Calculated properties

Task: estimate the r2SCAN meta-GGA result for Sr7Sn(BO3)6 [R-3].
Answer: magnetic moment per atom 0.00 μB per atom

Q: What does r2SCAN+rVV10 give for Sr2ScO3Cl [P-421m]?
A: The formation energy is -3.40 eV/atom.

Q: What does r2SCAN+rVV10 give for triclinic BiO$_5$Sc$_2$ [P1]?
A: The formation energy is -2.81 eV/atom.

Task: estimate the r2SCAN meta-GGA result for monoclinic In$_2$N$_3$Sc [Pc].
Answer: formation energy -0.69 eV/atom